B2 CoHf (space group Pm-3m); TPSS; magnetic moment: 0.48 μB per atom
1T-MnSe2 (space group P-3m1), +0.75% biaxial strain in the (0001) plane; r2SCAN+rVV10+SOC; magnetic moment: 1.02 μB per atom; vs expt.: MnSe2 (P-3m1): saturation moment per atom 1.3 μB (monolayer, film, approximate, MBE-grown on GaSe-seeded GaAs)